First-principles data

* LaAl3 (space group P63/mmc), (10-12) surface: r2SCAN E_surf 1.0 J/m²
* LiMgBeInTe4 (space group I-4), (102) surface: r²SCAN+rVV10 E_surf 0.5 J/m²
* LuNi4Pd5Ti2(112) surface (space group P4/mmm), ISPIN = 1: r2SCAN E_surf 2.1 J/m²
* Pb4Zr3TiO12 (space group I4mm), (101) surface: r2SCAN E_surf 1.0 J/m²